Calculated properties

Crystal; Symmetry; Case; Functional; Result
4H-CSi; -; Pd at the Si position, 4H polytype, charge -1, spin 3/2, on the hexagonal site of Si, about C3v symmetry, nucleus: C with 3 Si at 1.84 Å and 1 Pd at 2.08 Å, 2.08 Å from the atom with the most spin, mean of 3 alike; DD-PBE0 on HSE06 geometries; "¹³C Fermi contact term a 12.0 MHz; dipolar ¹³C hyperfine coupling constant T (A∥ = a_iso + 2T) 8.28 MHz; local spin population from Voronoi analysis 0.315 electrons"
C; Fd-3m; B on C's site next to Mg on C's site, charge +1, spin 1, about C3v symmetry, nucleus: C with 4 C at 1.53 to 1.54 Å, 3.74 Å from the atom with the most spin, mean of 6 alike; HSE06; "¹³C Fermi contact term a 2.28 MHz; dipolar ¹³C hyperfine coupling constant T (A∥ = a_iso + 2T) 0.75 MHz; local spin population from Voronoi analysis 0.009 electrons; s-orbital spin population in the atom's PAW sphere 0.001 electrons; N_p↑ − N_p↓ in the atom's PAW sphere 0.006 electrons"